DFT results

According to ωB97M-V//ωB97X-D3(BJ), the gas-phase dissociative ionization e⁻ + SeMe(NHMe) → SeMe⁺ + NHMe + 2 e⁻ (remark: not checked against measurements) has a thermochemical threshold Eth(0 K) of 11.03 eV.
According to CCSD(T)//ωB97X-D3(BJ), the dissociative attachment process e + SnFI3 → I + SnFI2⁻ in the gas phase (remark: not checked against measurements) has a thermochemical threshold Eth(0 K) of -1.64 eV.
According to r²SCAN-D4//ωB97X-D3(BJ), the electron-induced dipolar dissociation of gaseous RuH(PF3) into RuH⁺ and PF3⁻ (remark: not checked against measurements; a ground state's spin is unsure) has a thermochemical threshold Eth(0 K) of 10.75 eV.
At the PBE0-D3(BJ)//ωB97X-D3(BJ) level, the gas-phase DI process e⁻ + MgF(NH2) → 2e⁻ + MgF⁺ + NH2 (remark: not checked against measurements) shows a thermochemical threshold Eth(0 K) of 11.30 eV.
At the ωB97M-V//ωB97X-D3(BJ) level, dissociative electron capture by gaseous AlCl2(NSi2H6) to give AlCl(NSi2H6) + Cl⁻ (remark: not checked against measurements) shows a thermochemical threshold Eth(0 K) of 1.54 eV.
At the PBE0-D3(BJ)//ωB97X-D3(BJ) level, the ionizing collision of an electron with a free CH2ClBr molecule producing CH2Cl + Br⁺ + 2e shows a thermochemical threshold Eth(0 K) of 14.42 eV.
At the CCSD(T)//ωB97X-D3(BJ) level, electron attachment to an isolated PH2(NH2) molecule with dissociation into neutral PH2 and the NH2⁻ anion (remark: not checked against measurements) shows a thermochemical threshold Eth(0 K) of 2.44 eV.
According to B2GP-PLYP-D3(BJ)//ωB97X-D3(BJ), the gas-phase dissociative ionization e⁻ + AlH2(OEt) → AlH2 + OEt⁺ (rearranged) + 2 e⁻ (remark: not checked against measurements) has a thermochemical threshold Eth(0 K) of 11.25 eV.
At the PBE0-D3(BJ)//ωB97X-D3(BJ) level, the gas-phase ion-pair formation e⁻ + SiH(NMe2)3 → SiH(NMe2)2⁺ + NMe2⁻ + e⁻ (remark: not checked against measurements) shows a thermochemical threshold Eth(0 K) of 9.02 eV.
According to PBE0-D3(BJ)//ωB97X-D3(BJ), the gas-phase dissociative electron attachment e⁻ + C6F12O → i-C3F7⁻ + CF3CF2CO (parent molecule: perfluoro(2-methyl-3-pentanone)) (remark: not checked against measurements) has a thermochemical threshold Eth(0 K) of 0.68 eV.
At the r²SCAN-D4//ωB97X-D3(BJ) level, the gas-phase dissociative ionization e⁻ + MoHF → MoF⁺ + H + 2 e⁻ (remark: not checked against measurements) shows a thermochemical threshold Eth(0 K) of 10.79 eV.
According to PBE0-D3(BJ)//ωB97X-D3(BJ), electron-attachment-induced CF3 loss from gas-phase CF3CH2CF3 giving CF3CH2⁻ (parent molecule: 1,1,1,3,3,3-hexafluoropropane) (remark: not checked against measurements) has a thermochemical threshold Eth(0 K) of 2.68 eV.
At the CCSD(T)//ωB97X-D3(BJ) level, electron-impact ion-pair formation from gas-phase RhH(CO) producing RhH⁻ and CO⁺ (remark: not checked against measurements; some of this molecule's thresholds have a large triples correction; spin-contaminated) shows a thermochemical threshold Eth(0 K) of 15.19 eV.
According to PBE0-D3(BJ)//ωB97X-D3(BJ), the gas-phase dissociative ionization e⁻ + AuMe(PMe3) → Au(PMe3)⁺ + CH3 + 2 e⁻ (remark: not checked against measurements) has a thermochemical threshold Eth(0 K) of 8.76 eV.
At the r²SCAN-D4//ωB97X-D3(BJ) level, the gas-phase dissociative ionization e⁻ + BCl3(thf) → BCl2(thf) + Cl⁺ + 2 e⁻ (thf: tetrahydrofuran) (remark: not checked against measurements) shows a thermochemical threshold Eth(0 K) of 17.84 eV.
At the r²SCAN-D4//ωB97X-D3(BJ) level, the gas-phase dissociative ionization e⁻ + AuMe(PMe3) → AuMe + PMe3⁺ + 2 e⁻ (remark: not checked against measurements) shows a thermochemical threshold Eth(0 K) of 9.60 eV.
According to B2GP-PLYP-D3(BJ)//ωB97X-D3(BJ), the gas-phase dissociative electron attachment e⁻ + Ga(EtCp)Me2 → GaMe2⁻ + EtCp (remark: not checked against measurements) has a thermochemical threshold Eth(0 K) of 2.11 eV.
According to ωB97M-V//ωB97X-D3(BJ), the electron-impact fragmentation of TiF2Cl gas into the cation TiF2⁺ and the atomic anion Cl⁻ (remark: not checked against measurements) has a thermochemical threshold Eth(0 K) of 9.01 eV.
At the r²SCAN-D4//ωB97X-D3(BJ) level, the gas-phase dissociative ionization e⁻ + ZnMe2(NCMe) → ZnMe(NCMe)⁺ + CH3 + 2 e⁻ (NCMe: acetonitrile) (remark: not checked against measurements) shows a thermochemical threshold Eth(0 K) of 7.76 eV.
At the CCSD(T)//ωB97X-D3(BJ) level, the dissociative attachment process e + SnF2I → F + SnFI⁻ in the gas phase (remark: not checked against measurements) shows a thermochemical threshold Eth(0 K) of 1.42 eV.
At the ωB97M-V//ωB97X-D3(BJ) level, the gas-phase dissociative ionization e⁻ + BiMe3 → BiMe2 + CH3⁺ + 2 e⁻ (remark: not checked against measurements) shows a thermochemical threshold Eth(0 K) of 11.91 eV.
At the ωB97M-V//ωB97X-D3(BJ) level, dissociative electron capture by gaseous Re(O)H to give ReH + O⁻ (remark: not checked against measurements; includes a large, rough spin-orbit shift; a ground state's spin is unsure) shows a thermochemical threshold Eth(0 K) of 4.73 eV.
According to CCSD(T)//ωB97X-D3(BJ), the gas-phase dissociative electron attachment e⁻ + IrMe(CO) → Ir(CO)⁻ + CH3 (remark: not checked against measurements) has a thermochemical threshold Eth(0 K) of 0.96 eV.
At the CCSD(T)//ωB97X-D3(BJ) level, dissociative electron capture by gaseous IrOF4 to give IrOF3 + F⁻ (remark: not checked against measurements; some of this molecule's thresholds have a large triples correction) shows a thermochemical threshold Eth(0 K) of -0.92 eV.